Crystal & System & Functional & Quadrupole coupling eQVzz/h of ⁶⁷Zn [MHz] & Net spin on the atom (in its Voronoi cell) [electrons] \\
\hline
wurtzite gallium(III) nitride & nearest-neighbor Mg$_\text{Ga}$–Zn$_\text{Ga}$ pair, charge -1, spin 1/2, about C1 symmetry, nucleus: Zn with 4 N at 1.99 to 2.06 Å, part of the defect, 2.06 Å from the atom with the most spin & r²SCAN on HSE06 geometries & 24.7 & 0.046 \\